DFT-r2SCAN run on Y5MgIn6 [Immm] finished: λ at the reflectance dip = 660 nm, dip reflectivity R_dip = 53 %
DFT-r2SCAN run on BaSr₂Au₂ [P2₁/m, No. 11] finished: main component Vzz of the EFG tensor at Ba = 10.2 ×10²¹ V/m², ηQ(Ba) = 0.02, magnitude of CQ(Ba) = 58.4 MHz, highest ν_NQR(Ba) = 29.2 MHz
r2SCAN+rVV10 run on Hg·NH3 [Aem2] finished: optical absorption per unit volume of a small spherical particle in water between 400 and 700 nm = 9.0 μm²/μm³, optical absorption per unit volume of a small spherical particle in water between 700 and 1350 nm = 3.4 μm²/μm³
DFT-r2SCAN run on C14 PuOs₂ finished: bulk resistivity times mean free path along the axis where the product is largest = 17.2 ×10⁻¹⁶ Ω m², current spin polarisation P = -45 %
DFT-r2SCAN run on Zr₂V₃W [R-3m, No. 166] finished: plasma frequency ωp = 3.61 eV, vF,rms = 2.51 ×10⁵ m/s, electrical resistivity times electron MFP = 10.1 ×10⁻¹⁶ Ω m², minimum plasma frequency = 3.54 eV, max. plasma freq. = 3.76 eV, best-axis ρλ = 8.95 ×10⁻¹⁶ Ω m²
DFT-r2SCAN run on Y₃Ir₂AuIn₃ [P-62m, No. 189] finished: electronic DOS at the Fermi energy = 0.75 per eV per atom
DFT-r2SCAN run on Ag₈Zn₄Bi [I4/mmm, No. 139] finished: reflectivity (450 nm) = 69 %, reflectivity (550 nm) = 66 %, reflectivity (633 nm) = 65 %, reflectivity (650 nm) = 63 %
r2SCAN+rVV10 run on MgSnGe₂Cl₈ [P-1, No. 2] finished: effective mass of electrons = 1.20 m₀